When the (001) surface of Hf2Sb (C2/m) is calculated with r²SCAN, the workfunction is 4.03 eV.